Formula	Space group	Method	Result
Li4BeBr6	Cc	r2SCAN+rVV10 shifted to the HSE06 gap	refractive index extrapolated to infinite wavelength 1.74; high-frequency dielectric constant ε∞ 3.02; n at 589 nm 1.77; long-wavelength birefringence 0.003; birefringence at 589 nm 0.004; Vd 40
Al2TeO6	P321	r2SCAN shifted to the HSE06 gap	refractive index extrapolated to infinite wavelength 1.84; high-frequency dielectric constant ε∞ 3.39; n at 589 nm 1.86; long-wavelength birefringence 0.064; birefringence at 589 nm 0.066; Vd 56
NaLiAs2S4	P1	r2SCAN shifted to the HSE06 gap	refractive index extrapolated to infinite wavelength 2.52; high-frequency dielectric constant ε∞ 6.33; n at 589 nm 2.84; long-wavelength birefringence 0.270; birefringence at 589 nm 0.477; absorption threshold for vertical transitions at α = 1 μm⁻¹ 2.19 eV
CH4BaN6O4	P-1	r2SCAN+rVV10 shifted to the HSE06 gap	refractive index extrapolated to infinite wavelength 1.79; high-frequency dielectric constant ε∞ 3.21; n at 589 nm 1.84; long-wavelength birefringence 0.440; birefringence at 589 nm 0.519; Vd 21
CaAu2F8	Pnnm	r2SCAN shifted to the HSE06 gap	refractive index extrapolated to infinite wavelength 1.62; high-frequency dielectric constant ε∞ 2.62; n at 589 nm 1.64; long-wavelength birefringence 0.241; birefringence at 589 nm 0.261; Vd 42
ZnCo3F8	C222	r2SCAN+U shifted to the HSE06 gap	refractive index extrapolated to infinite wavelength 1.49; high-frequency dielectric constant ε∞ 2.23; n at 589 nm 1.51; long-wavelength birefringence 0.037; birefringence at 589 nm 0.038; Vd 65
KSr2LaSe4	P2/m	r2SCAN+rVV10 shifted to the HSE06 gap	refractive index extrapolated to infinite wavelength 2.26; high-frequency dielectric constant ε∞ 5.10; n at 589 nm 2.41; long-wavelength birefringence 0.086; birefringence at 589 nm 0.115; absorption threshold for vertical transitions at α = 1 μm⁻¹ 3.16 eV
C4H14CaN2O7	P-1	r2SCAN+rVV10 shifted to the HSE06 gap	refractive index extrapolated to infinite wavelength 1.54; high-frequency dielectric constant ε∞ 2.36; n at 589 nm 1.55; long-wavelength birefringence 0.094; birefringence at 589 nm 0.099; Vd 64